Calculated properties

surface step TiBr4* + H* → TiBr3* + HBr* on Si-terminated C54-TiSi2(111) with 17.6 H per nm² already adsorbed, slab cell with a surface area of 1.36 nm² by RPBE//rev-vdW-DF2 (remark: the surface itself rearranges; an adsorbed state may be short-lived; the layer has a lower arrangement that the search missed; the barrier may be too high, as the path starts above the reactants' lowest state; the layer rearranges into a higher form than its reference, and a lower one may exist; the search may have missed a lower arrangement of the layer; may include a further rebuilding of the surface; the path's real top is probably higher; only an estimate, as no saddle converged) -> activation energy relative to the separately adsorbed reactants 2.68 eV
monoclinic HfO2, nearest-neighbor Si_Hf–Ti_Hf pair, charge -1, spin 1/2, about C1 symmetry, nucleus: O with 1 Ti at 2.01 Å and 2 Hf at 2.06 to 2.10 Å, 2.01 Å from the atom with the most spin by HSE06 -> ¹⁷O Fermi contact term 4.40 MHz, anisotropic ¹⁷O hyperfine coupling constant b (A∥ = a + 2b) -2.19 MHz, electric quadrupole interaction constant eQV_zz/h of O-17 -1.16 MHz, nuclear quadrupole coupling asymmetry η 0.28, spin-up minus spin-down electron count in the atom's Voronoi cell 0.011 electrons, s-orbital spin population in the atom's PAW sphere -0.001 electrons
non-crystalline In–Ga–Zn oxide with [In]:[Ga]:[Zn] = 3:2:1, Ga atom (bonded to 4 O; 3.30 Å from the defect) at an O vacancy holding two H (charge 0; as two H on metals; the missing O was bonded to 2 In, 1 Ga and 1 Zn; nearest metals Zn at 1.7 Å, Ga at 2.0 Å, In at 2.8 Å, In at 2.8 Å and In at 3.2 Å) by HSE06 on r2SCAN geometries (remark: such values missed their lab check; a learned potential made the glass; includes a lasting rearrangement of the glass; the sign means little, as η is near 1) -> gallium-71 quadrupolar coupling C_Q 17.4 MHz
anatase TiO2 [I41/amd], Ni on Ti's site, charge -2, spin 1, about D2d symmetry, nucleus: Ti with 6 O at 1.86 to 2.03 Å, 2.99 Å from the atom with the most spin, mean of 4 alike by HSE06 (remark: hardly checked against measurements for such a metal) -> ⁴⁷Ti Fermi contact term a_iso 0.32 MHz, axial component of the ⁴⁷Ti hyperfine tensor, (A∥ − a_iso)/2 -0.17 MHz
non-crystalline In–Ga–Zn oxide with [In]:[Ga]:[Zn] = 1:3:6, O atom (bonded to 2 Ga and 1 Zn; 1.85 Å from the defect) at an O vacancy (charge +2; the missing O was bonded to 2 Ga and 1 Zn; nearest metals Ga at 1.6 Å, Ga at 2.0 Å, Zn at 2.4 Å, Ga at 3.3 Å and Zn at 3.3 Å) by r2SCAN (remark: such values missed their lab check; a learned potential made the glass; includes a lasting rearrangement of the glass) -> nuclear quadrupole coupling constant C_Q of ¹⁷O -4.58 MHz, asymmetry parameter of the nuclear quadrupole interaction 0.61
initially bare Ge(100), with buckled dimers (p(2×2)), then modified (added O: 3.1 per nm²), recoil ejection of Ge from the surface, kick along the outward normal to the Ge atom, which has 1 Ge-Ge and 3 Ge-O bonds to the surface and is outermost, 1.28 nm² cell at 0 K, one trajectory after a recoil of 4.322 eV by r2SCAN molecular dynamics (remark: may be off, as the trajectory didn't conserve energy well) -> potential energy change ΔV at 235.39 fs along the trajectory 3.41 eV
amorphous indium-gallium oxide (1:1 In:Ga), Ga atom (bonded to 4 O; 3.05 Å from the defect) at interstitial H (charge -1; as a hydroxyl; nearest metals Ga at 2.4 Å, In at 2.5 Å, In at 2.6 Å, Ga at 3.1 Å and In at 3.2 Å) by r2SCAN (remark: not checked against measurements; a learned potential made the glass; metals trap two of the electrons, and in HSE06 such forms are almost never as stable as charge +1; includes a lasting rearrangement of the glass; without the cell's charged background, about 0.2 eV higher per unit of positive charge; with the core hole its sign may differ) -> Ga 1s XPS binding energy shift (initial-state approximation) referenced to the mean of all Ga sites in the defect-free film 0.06 eV, Ga 1s binding energy shift without final-state effects, relative to the same atom in the absence of the defect -0.15 eV
HfZrO4 [Pc, monoclinic], nearest-neighbor Al_Hf–F_O pair, polar orthorhombic phase, Hf and Zr in alternate (001) planes, charge +1, spin 1/2, on the O site with 2 Hf and 1 Zr at a mean 2.11 Å, about C1 symmetry, nucleus: Hf with 7 O at 2.01 to 2.46 Å, 2.46 Å from the atom with the most spin by DD-PBE0 on HSE06 geometries (remark: a lower, rearranged state exists) -> spin-up minus spin-down electron count in the atom's Voronoi cell -0.007 electrons
gas-phase protolysis Cu(dmap)2 + H2O2 → Cu(dmap)(OOH) + Hdmap, Hdmap: 1-dimethylamino-2-propanol, dmap: 1-dimethylamino-2-propoxide by collision-limit rate theory on ωB97M-V//ωB97X-D3(BJ) (remark: this method missed its lab check on rates; no saddle was found, and the real rate may be far lower) -> log10 P_rxn per collision (upper limit, 100 °C, high-P limit) -6.9, log10 P_rxn per collision (upper limit, 200 °C, high-P limit) -5.0, log10 P_rxn per collision (upper limit, 300 °C, high-P limit) -3.7, log10 P_rxn per collision (upper limit, 400 °C, high-P limit) -2.8
4H-SiC(11-20) with an overlayer of SiO2, Si atom (bonded to 3 C at 1.87 to 1.93 Å and 1 Si at 2.44 Å; 2.1 Å from the defect's centre; 0.7 Å into the 4H-SiC from the interface) at an O vacancy with added H (charge +1; 0.7 Å into the amorphous SiO2 from the interface) in a stack by r2SCAN ΔSCF on HSE06 geometries (remark: atoms' shifts narrowly missed their lab check; one small model of the interface; the passivant doesn't stay bonded at the defect; the frozen core made Si's shifts 12% too large in test molecules) -> E_B(Si 2p, with defect) − E_B(Si 2p, same atom without defect) 0.07 eV
a-SiO2 with 4.1 surface OH sites per nm², band of the O-H stretch of hydrogen-bonded OH bonded to Hf and Si (one mode per cell) at the reacting site after the step O-H* + (O)2Hf(NEtMe)2* → (O)3Hf(NEtMe)* + HNEtMe (earlier: Hf(NEtMe)4 binds at O-H and loses NEtMe as HNEtMe, then the grafted group loses NEtMe as HNEtMe to another O-H), 1.5 nm² per periodic cell by rev-vdW-DF2 (remark: one small patch, and a learned potential made the glass; the product may have lower forms) -> average bond length for the stretching mode 0.986 Å
tetragonal MoSi2 [I4/mmm, tetragonal], iridium diffusion via vacancies, substitutional on the Mo site, paired with V_Mo by PBEsol on r2SCAN geometries (remark: not checked against measurements; may not be converged with the cell's size) -> solute–vacancy binding enthalpy at 0 K (positive when the pair is bound) 0.32 eV
amorphous gallium-zinc oxide (1:5 Ga:Zn), metal with a share of the trapped electrons at an O vacancy holding one H (charge -1; with two electrons trapped on metals) by LAK on r2SCAN geometries (remark: such values missed their lab check; a learned potential made the glass; some sites may ionize in a larger cell; some sites aren't minima in HSE06; most sites are probably less stable than at charge +1) -> mean ⁶⁷Zn abs(C_Q), 19 sites bonded to 3 O 18.9 MHz
interstitial H near the interface of Al2O3 on Al0.25Ga0.75N(0001), 0.9 Å into the Al0.25Ga0.75N from interface 2, the N face, (000-1), of Al0.25Ga0.75N against Al2O3, bonded to 1 N at charge +1, bonded to 2 Al at charge -1 by HSE06 (remark: one site in one model; the H stays a proton, with its electrons on the stack's own atoms; its depth differs with its charge; this method missed its lab check) -> effective correlation energy U_eff at charge state 0 -2.79 eV
Cl elimination from adsorbed SiHCl3 to adsorbed SiHCl2 on Si-terminated NbSi2(10-12) already carrying 9.1 Cl/nm², slab cell with a surface area of 1.53 nm² by RPBE//rev-vdW-DF2 (remark: the surface itself rearranges; the layer rearranges into a lower form than its reference; an adsorbed state may be short-lived; the layer has a lower arrangement that the search missed; counts from the reactant's rearranged layer; the top may be too high, as its layer is in a higher form than the reactant's; the search may have missed a lower arrangement of the layer; may include a further rebuilding of the surface; the reactant is unbound in this method, so this means little) -> reaction barrier measured from the adsorbed reactant 3.35 eV
4H-SiC [P63mc, hexagonal], nearest-neighbor S_C–N_i pair, ground-state configuration in each charge state by DD-r2SCAN (remark: not checked against measurements) -> lowest principal value of the elastic dipole tensor for q = +1, E_F = E_VBM (positive = expansive) 9.8 eV, intermediate principal double-force moment of the defect (elastic dipole, positive = expansive), charge +1, Fermi level at the top of the valence band 23.4 eV, highest elastic dipole principal value for the defect with charge +1, Fermi level at the top of the valence band (expansion positive) 51.6 eV
uncoated NiAl(110) substrate, ordered monolayer of the thiol C6H6S (R-SH → RS* + ½ H2, R = phenyl), 4.33 molecules/nm², 2 per cell by rev-vdW-DF2 -> average number of bonds formed with the substrate 3 per molecule, mean d(S_mol–Ni_surf) 2.26 Å, mean d(S_mol–Al_surf) 2.47 Å
BeO (wurtzite), Zn content 16.7% of cation sites, zero pressure, single Be40Zn8O48 SQS realization, uniform (no nucleation or domain walls) switching through the layered hexagonal structure by PBEsol (remark: the same calculation in r2SCAN+rVV10 missed its lab check; real films switch at far lower fields) -> intrinsic coercive field from the maximum slope of the switching path, forward 42.9 MV/cm, backward intrinsic coercive field (maximum-slope estimate from the switching path) 43.7 MV/cm
cubic Y2O3 [Ia-3], Si on Y's site next to a vacancy of O, charge -3, on the Y site with 6 O at 2.25 to 2.33 Å by r2SCAN (remark: such values missed their lab check) -> initial-state ΔBE(O 1s) vs. defect-free crystal (single atom at r = 3.8 Å from defect center) -1.34 eV, O 1s ΔBE (initial state, defective minus perfect crystal, 2-atom average at 3.9 Å from the defect center) -0.89 eV
the gas-phase ligand exchange RuH2(O)F2 + SiH4 → RuH3(O)F + SiH3F by transition-state theory with Eckart tunneling on r2SCAN-D4//ωB97X-D3(BJ) (remark: not checked against measurements; a species has a lower, rearranged form) -> log₁₀ of the second-order rate constant (cm³ molecule⁻¹ s⁻¹) in the infinite-pressure limit at 100 °C -16.4, log₁₀ of the second-order rate constant (cm³ molecule⁻¹ s⁻¹) in the infinite-pressure limit at 200 °C -15.8, log₁₀ of the second-order rate constant (cm³ molecule⁻¹ s⁻¹) in the infinite-pressure limit at 300 °C -15.3, log₁₀ of the second-order rate constant (cm³ molecule⁻¹ s⁻¹) in the infinite-pressure limit at 400 °C -15.0
Mo adatom on a free-standing 1H-MoS2 monolayer with two neighbouring V_S2 column vacancies, top and bottom S missing in each, at the energy maximum along the penetration reaction coordinate by r2SCAN+rVV10 -> distortion energy of the sheet 4.06 eV
substitutional Nb at a site 2.4 Å below the Al(111) surface by RPBE on rescaled rev-vdW-DF2 geometries (remark: the same calculation in rev-vdW-DF2 missed its lab check on pure metals) -> formation energy of substitutional Nb on the Al site (referenced to the elemental solids) -0.77 eV, seg. energy (ref. like site at depth 4.7 Å, negative favors this site) 0.38 eV
Zn4SeS3 [P-43m], Cu on Zn's site, an ordered alloy by DD-RSH-CAM -> nearest-neighbor Cu-S distance (charge state 0) 2.33 Å, displacement of Cu from the lattice site in charge state 0 0.03 Å, nearest-neighbor Cu-S distance (charge state -1) 2.32 Å, displacement of Cu from the lattice site in charge state -1 0.08 Å
O vacancy filled by one H in amorphous In-Hf-Zn oxide, In:Hf:Zn atomic ratio 3:1:2 by HSE06 (remark: a learned potential made the glass; not checked against measurements) -> SD over sites of the vacancy-filling reaction energy per H atom, H2 gas as source, charge 0 before and +1 after filling, E_F = E_CBM 0.55 eV, SD over sites of the vacancy-filling reaction energy per H atom, H2 gas as source, charge +2 before and +1 after filling, E_F = E_CBM 0.36 eV